Task: estimate the r2SCAN, from the optical spectrum result for IrBe₂Al [Fm-3m, #225].
Answer: intraband plasma energy ħω_p 7.74 eV